MgCd$_2$Zn$_3$O$_6$ (space group C222) by DFT (PBE) → volume 13.8 Å³/atom
MgCdTi$_2$O$_6$ (space group R3), uniaxial ε_[1-100] = +2.4%, ε$_⊥$ = 0 by DFT (PBE) → mean distance to the nearest neighbour 1.947 Å, shortest distance from Cd to its first shell of neighbours 2.234 Å, longest distance from Cd to its first shell of neighbours 2.479 Å